Calculated properties

compound  symmetry  method  result
tetragonal Al₂GeTe  I4̄2d  r2SCAN+rVV10  theoretical density 3.98 g/cm3; energy above the convex hull of competing phases -1 meV per atom; atomization energy per atom 3.76 eV per atom
orthorhombic BaHfZrOs₃PtAl₂  Pmmn  DFT-r2SCAN  theoretical density 11.47 g/cm3; energy above the convex hull of competing phases 68 meV per atom; atomization energy per atom 6.36 eV per atom; total density of states (TDOS) at E_F 0.39 per eV per atom
MgCd4Te5  I-4m2  r2SCAN+rVV10  theoretical density 5.37 g/cm3; energy above the convex hull of competing phases 1 meV per atom; atomization energy per atom 2.58 eV per atom
tetragonal NiPt₆Zn₂  I4/mmm  DFT-r2SCAN  theoretical density 17.55 g/cm3; energy above the convex hull of competing phases 12 meV per atom; atomization energy per atom 4.96 eV per atom; total density of states (TDOS) at E_F 0.46 per eV per atom